Within LDA+U, lithium niobate-type magnesium metatitanate (uniaxial [112̄0] strain of +2%) is found to have a calculated lowest direct bandgap of 4.011 eV. In experiments on unstrained MgTiO3 (R-3), the band gap is 3.7 eV (298 K).
Mn₂SrSb₂ in P3̄m1 was studied in DFT (PBEsol) (remark: not the ground state), where its volume equals 24.8 Å³/atom.
ZnPt₂ScBa in I4̄m2 was studied in BEEF-vdW, where its calculated Eg equals 0.00 eV.
PbAuCsTe₂ in Cmme was studied in optB88-vdW, where its orientationally averaged effective hole mass (harmonic average) equals 0.507 m_0.
Within HSE06+D3(BJ), V₂MgCl₆ in C2/m (remark: not the ground state) is found to have a formation energy per atom of -1.95 eV per atom.
Within DFT (PBEsol), ScInN2 in I41/amd is found to have a C13 of 139.3 GPa, a C33 of 325.1 GPa, a C44 of 137.7 GPa, an isotropic Poisson ratio (VRH) of 0.254, an aggregate compressional wave velocity VP of 7.266 km s⁻¹ and a transverse elastic wave velocity in the polycrystal of 4.171 km s⁻¹.
Within r2SCAN meta-GGA, RhBiF₆ in R3̄ is found to have a Debye characteristic temperature from elastic data of 226.8 K.
CrVZr₂ in R3̄m (lattice fixed to that of Zr₂VMo) was studied in HSE06 hybrid DFT, where its calculated Eg equals 0.00 eV.